Simulation summary

With r²SCAN+rVV10, we obtain for ZnO–Ga2O3–In2O3 glass (58.2 mol% ZnO, 22.7 mol% Ga2O3, 19.1 mol% In2O3) (remark: a learned potential made the glass; this method failed its lab check; its conductivities tend to be low) a thermal conductivity (Allen-Feldman, 300 K) of 0.772 W m-1 K-1 and a thermal diffusivity at 300 K of 0.299 mm²/s.
With r²SCAN+rVV10, we obtain for (ZnO)0.795(Ga2O3)0.205 glass (remark: a learned potential made the glass) an ε∞ of 3.89 and an εs of 12.0.
Calculations on Ir on La's site in amorphous La2O3 (mean over sites, Fermi level at the valence band's top, against fcc Ir and double hcp La) with r2SCAN (remark: the same calculation in HSE06 failed its lab check; a learned potential made the glass) yield an E_f (q = +2) of 5.11 eV, an E_f (q = +1) of 6.38 eV, an E_f (q = 0) of 7.79 eV, an E_f (q = -1) of 9.58 eV and an E_f (q = -2) of 12.10 eV.
Calculations on (HfO2)0.452(SiO2)0.418(Al2O3)0.13 glass with r²SCAN with HSE06's shift (remark: a learned potential made the glass) yield a computed E_Tauc of 5.929 eV and a refractive index (633 nm) of 1.785.
With r2SCAN, we obtain for amorphous Co63Ni23Nb14 (remark: a learned potential made the glass; this method failed its lab check) a phonon thermal conductivity at 300 K of 0.94 W m-1 K-1.
Calculations on (Al2O3)0.452(SiO2)0.413(B2O3)0.079(Y2O3)0.056 glass with r²SCAN+rVV10 (remark: a learned potential made the glass) yield a mass density of 2.940 g cm⁻³, an elastic modulus of 103.424 GPa, an average cation CN of 4.326, an average nearest-neighbor bond length of 1.787 angstrom and a formation energy E_f of -3.109 eV/atom.
With r²SCAN+rVV10, we obtain for amorphous Zr39Te61 oxide (remark: a learned potential made the glass; this method failed its lab check; its conductivities tend to be low) a thermal conductivity (Allen-Feldman, 300 K) of 0.574 W m-1 K-1 and a thermal diffusivity at 300 K of 0.275 mm²/s.
Calculations on Hf0.54Y0.3Al0.16O0.885N0.59 glass with r2SCAN (remark: a learned potential made the glass) yield a low-frequency dielectric constant of 20.416.
Calculations on As6Sb8Te86 glass (at.%) with r²SCAN+rVV10 (remark: a learned potential made the glass; its conductivities tend to be high) yield a κ_min (Cahill-Pohl, 300 K) of 0.22 W m-1 K-1, a high-temperature amorphous limit of thermal conductivity (Cahill–Pohl) of 0.23 W m-1 K-1, a P-wave velocity VP of 2.14 km s⁻¹ and a vT of 1.14 km s⁻¹.
Calculations on (SiO2)0.675(Li2O)0.219(B2O3)0.106 glass with r²SCAN+rVV10 (remark: a learned potential made the glass) yield a κ_min (Cahill-Pohl, 300 K) of 1.1 W m-1 K-1, a high-temperature amorphous limit of thermal conductivity (Cahill–Pohl) of 1.2 W m-1 K-1, a P-wave velocity VP of 5.29 km s⁻¹ and a vT of 3.25 km s⁻¹.
With r²SCAN+rVV10, we obtain for Sb10Te83Se7 glass (at.%) (remark: a learned potential made the glass) a mass density of 5.729 g cm⁻³, an elastic modulus of 19.621 GPa, a CN_avg of 2.383, an average nearest-neighbor bond length of 2.844 angstrom and a formation energy E_f of 0.083 eV/atom.
Calculations on Al0.89Si0.11O0.745N0.54 glass with r²SCAN+rVV10 (remark: a learned potential made the glass; this method failed its lab check; its conductivities tend to be low) yield a vibrational thermal conductivity at 600 K in the Allen–Feldman model of 1.84 W m-1 K-1.
With r2SCAN, we obtain for holes trapped by the film itself in O57.14Al28.57Mg14.29 glass (arithmetic mean over sites) (remark: the same calculation in HSE06 failed its lab check; a learned potential made the glass) an ε(2+/+) − Ev of -0.35 eV, an ε(+/0) − Ev of -0.02 eV and an ε(2+/0) − Ev of -0.19 eV.
Calculations on (Al2O3)0.36(Y2O3)0.24(SiO2)0.4 glass with r²SCAN+rVV10 (remark: a learned potential made the glass; this method failed its lab check; its conductivities tend to be low) yield a thermal conductivity (Allen-Feldman, 300 K) of 0.906 W m-1 K-1 and a thermal diffusivity at 300 K of 0.409 mm²/s.
With HSE06, we obtain for the zinc interstitial in O66.67Ti33.33 glass (arithmetic mean over sites) (remark: this method failed its lab check; a learned potential made the glass; the carrier often lies away from the defect) an ε(2+/+) − Ev of 3.39 eV, an Ec − ε(2+/+) of 0.85 eV, an ε(+/0) − Ev of 3.63 eV and an Ec − ε(+/0) of 0.61 eV.
With r²SCAN+rVV10, we obtain for (ZnO)0.58(SiO2)0.3(WO3)0.12 glass (remark: a learned potential made the glass; this method failed its lab check; its conductivities tend to be low) a thermal conductivity (Allen-Feldman, 300 K) of 0.594 W m-1 K-1 and a thermal diffusivity at 300 K of 0.265 mm²/s.